{"formula": "Co2 Fe3 Ni1", "sg": "Cmmm", "xc": "EAM (force field)", "remark": "doubtful: it relaxed to a cell whose proportions differ from the given one's by over 8%; without LO-TO splitting", "ω_max(Γ) [1/cm]": 310}
{"formula": "graphite (C)", "sg": "P6₃/mmc", "xc": "rVV10", "cell parameter a [Å]": 2.470, "crystal density [g cm⁻³]": 2.232, "avg. NN distance rNN [Å]": 1.426, "mean interlayer distance [Å]": 3.382, "lab value": "a = 2.461, c = 6.708 Å (graphite, 288 K, X-ray diffraction), density 3.52 g/cm³ (hexagonal diamond (lonsdaleite, 2H), theoretical density from lattice constants)"}
{"formula": "As1 Ga1 In1 P1(112̄0)", "sg": "P3m1", "case": "d_slab = 8.1 Å", "xc": "PBE+D4", "CBM depth below vacuum [eV]": 3.73}
{"formula": "ZrTiSe4", "sg": "P2/m", "xc": "LDA (VWN)", "mean density of states in a window of roughly ±0.2 eV centred on EF [states/eV per atom]": 0.234}
{"formula": "O4 Si1 Sn1", "sg": "I4₁md", "xc": "PBEsol", "average electron effective mass [mₑ]": 0.28}
{"formula": "Mo1 Si2 Ti1", "sg": "Pmm2", "case": "substitutional In on the Si site (next to 2 Mo, 6 Si and 4 Ti), sublattice concentration 1/16", "xc": "revTPSS", "mean density of states in a window of roughly ±0.4 eV centred on EF [states/eV per atom]": 0.481}
{"formula": "Ge1 Si1", "sg": "Cm", "case": "substitutional Bi on the Ge site (site 2 of 7), sublattice concentration 1/21", "xc": "PBE", "substitution energy [eV]": 1.52}
{"formula": "Ca3 Nb1 O4", "sg": "Pm3̄m", "case": "substitutional Lu on the Ca site, sublattice concentration 1/12", "xc": "PBEsol", "remark": "doubtful", "substitution energy [eV]": -0.29}
{"formula": "As1 In2 Sb1(100)", "sg": "Pmn2₁", "case": "d_slab = 9.1 Å", "xc": "PBE+D3(BJ)", "CBM depth below vacuum [eV]": 3.89}
{"formula": "Pb1 Si2 Sn1", "sg": "P3m1", "xc": "LAK", "formation energy [eV per atom]": 0.37}
{"formula": "Sn3S2Se3Te", "case": "sheet", "xc": "PBE+D3(BJ)", "CBM depth below vacuum [eV]": 5.30}
{"formula": "Ge1 O4 Si1(110)", "sg": "C222₁", "case": "d_slab = 10.0 Å", "xc": "PBEsol", "calculated direct band gap [eV]": 3.867}
{"formula": "Co1 Ni4 Si10", "sg": "Immm", "xc": "PBE+rVV10L", "remark": "doubtful: it includes the strain energy of another functional's geometry", "formation energy [eV per atom]": -0.41}
{"formula": "Sb2S2BrI", "sg": "Pmn21", "case": "sheet, 1 layer", "xc": "PET-OMat-S+D3(BJ) (machine-learned potential)", "energy of cleavage [J/m^2]": 0.46}
{"formula": "Si2 Ta1 Ti1(112̄0)", "sg": "P6̄m2", "case": "d_slab = 4.4 Å", "xc": "PBEsol", "avg. NN distance rNN [Å]": 2.554, "slab thickness d between the centres of the outermost atoms [Å]": 2.582, "shortest interatomic contact [Å]": 2.516}
{"formula": "Ge1 O8 Si1 Zr2", "sg": "I4̄", "case": "substitutional Ta on the Zr site (site 1 of 2), sublattice concentration 1/4", "xc": "MACE-MPA-0 (machine-learned potential)", "substitution energy [eV]": 1.73}
{"formula": "Ge2 Hf1 O8 Zr1", "sg": "I4̄", "case": "substitutional Al on the Ge site (site 2 of 2), sublattice concentration 1/4", "xc": "PBEsol", "M_tot per cell [μB]": 0.997, "maximum local spin moment [μB]": 0.105}
{"formula": "Mo1 N1", "sg": "P6₃/mmc", "case": "substitutional Cr on the Mo site (site 1 of 2), sublattice concentration 1/16", "xc": "PBEsol", "remark": "doubtful: it includes the strain energy of another functional's geometry", "substitution energy [eV]": 0.01}
{"formula": "S3 Se1 Sn2", "sg": "Cm", "case": "ultrathin sheet, 1-layer", "xc": "r²SCAN+D3(BJ)", "avg. NN distance rNN [Å]": 2.592, "separation of the outermost nuclei along the surface normal [Å]": 3.075, "cell parameter a [Å]": 3.700, "unit-cell parameter b [Å]": 6.398}
{"formula": "zinc-blende InN(110)", "case": "d_slab = 14.3 Å", "xc": "HSE06", "calculated energy band gap [eV]": 0.86, "lab value": "bulk InN (zincblende, F-43m): band gap 0.61 eV (direct)"}
{"formula": "Pb1 S1 Sn1 Te1(112̄0)", "sg": "R3m", "case": "d_slab = 4.4 Å", "xc": "PBE", "CBM depth below vacuum [eV]": 3.43}
{"formula": "quartz (SiO₂)", "sg": "P3₁21", "case": "(0001) surface plane, d_slab = 10.9 Å", "xc": "PBEsol", "surface energy [J/m^2]": 2.35, "lab value": "SiO2 (quartz, P3121): mean surface energy 0.78 J/m² (powder)"}
{"formula": "rock-salt LiCl(001)", "case": "d_slab = 7.7 Å", "xc": "PBE", "calculated direct band gap [eV]": 5.921, "lab value": "bulk LiCl (NaCl structure, Fm-3m): band gap 9.4 eV"}
{"formula": "Si5C", "sg": "I-4m2", "xc": "PBE", "mean density of states in a window of roughly ±0.2 eV centred on EF [states/eV per atom]": 0.051}